Simulation summary

Calculations on 5-atom Ti cluster on clean W2N(001) in the tetragonal β-Mo2N structure type (lowest-energy structure found, unreacted with the surface) with RPBE (remark: the same calculation in r2SCAN+rVV10 missed its lab check; the intact adatom is only metastable; a larger cell may hold a lower, longer shape; rests on an intact structure that is metastable against reacting with the surface; the surface is metastable, as it has a lower form) yield a binding energy per atom against isolated adatoms (positive if bound) of 0.44 eV and an energy to detach one atom as an isolated adatom of 0.31 eV. With HSE06, we obtain for a regular Si-O bond near the interface of SiO2 on Si(001) (0.5 Å into the Si from interface 1, total charge 0, reaction: Si-O + H2 → Si-H + H-O) (remark: one path at one site in one model; not checked against measurements) a forward barrier of 2.06 eV, a reverse barrier of 1.09 eV and a reaction energy (final less initial state) of 0.97 eV. Calculations on the reaction Ti-O + NH3 → Ti-NH2 + H-O of one molecule with one Ti-O bond in amorphous TiSi2O6 (at one 1.79 Å bond picked as typical, with the attacked Ti bonded to 4 O, and the leaving O to 1 Si and 1 Ti at an angle of 129° to the bond) with PBE0-D3(BJ) on r²SCAN+rVV10 geometries (remark: not checked against measurements; a learned potential made the glass; other bonds change too; the search is unsure in glasses with a metal) yield an energy of the molecule beside the bond before it reacts (relative to the free gas and the empty glass) of -1.07 eV. Calculations on the etch step H(g) → H (on its neighbour Si), with the surface's Si-Si parted (the first reaction of H• near the Si-Si back bond of (*Ge)(*GeCl)(*Si)SiCl) on Si0.5Ge0.5(100)-(2×1), with one Cl on each dimer atom (1.22 nm² cell) with RPBE//r²SCAN+rVV10 (remark: not checked against measurements; one random arrangement of the alloy) yield an adsorption energy before reaction (negative if bound) of 0.08 eV and a reaction energy (from the separated reactants to the product) of -0.81 eV. With rev-vdW-DF2, we obtain for the reaction Ir(EtCp)(CO)2* → Ir(cyclo[C(CHCH3)CHCHCHCH])(CO)2* + H* on Ir(111) precovered with 5.6 NH per nm² (in-plane cell area 1.61 nm²) (remark: this method missed its lab check on clean surfaces' barriers; the layer has a lower arrangement that the search missed; the layer rearranges into a higher form than its reference, and a lower one may exist; the search may have missed a lower arrangement of the layer) an energy of the transition state relative to the gas-phase reactant of -1.91 eV and an energy of the transition state less that on the clean surface, both relative to the gas of 1.15 eV. Calculations on gaseous MoCpCl2 (name: dichloro(cyclopentadienyl)molybdenum) with G0W0@ωB97X-D3(BJ)//ωB97X-D3(BJ) (remark: not checked against measurements) yield a binding energy of occupied level 13 (counted from the highest, with levels of like energy grouped) of 12.0 eV, a binding energy of occupied level 14 (counted from the highest, with levels of like energy grouped) of 12.4 eV, a binding energy of occupied level 15 (counted from the highest, with levels of like energy grouped) of 14.5 eV, a binding energy of occupied level 16 (counted from the highest, with levels of like energy grouped) of 14.6 eV, a binding energy of occupied level 17 (counted from the highest, with levels of like energy grouped) of 15.2 eV and a binding energy of occupied level 18 (counted from the highest, with levels of like energy grouped) of 18.8 eV. With r²SCAN on r²SCAN+rVV10 geometries, we obtain for a Sr atom (bonded to 10 C, and to 2 O of the surface) of intact adsorbed Sr(C5Me5)2 on SiO2(101) (α-cristobalite, single SiOH: 4.9 nm⁻²) (surface coverage 0.61 nm⁻²) (remark: at best metastable, as a reacted form is lower) a Bader charge of Sr (ground state) of 1.56 e, a Bader charge of Sr (with the core hole, counting its charge) of 1.98 e and an adsorbate's gain of Bader electrons with the core hole (which overstates the charge transfer) of 0.07. With PBEsol on HSE06 geometries, we obtain for a pair made of a Si atom occupying a Hf lattice site and a Sc atom occupying a Hf lattice site in hafnium dioxide (HfO2) (Pca2_1) (charge 0, spin 1/2, about C1 symmetry, nucleus: Sc with 7 O at 2.03 to 2.57 Å, part of the defect, 2.57 Å from the atom with the most spin) (remark: transition-metal guests' couplings missed their lab check; a lower, rearranged state exists; the electron may be partly the host's own) an isotropic ⁴⁵Sc hyperfine coupling a of -0.68 MHz and an axial ⁴⁵Sc hyperfine coupling b (A∥ = a + 2b) of 0.95 MHz.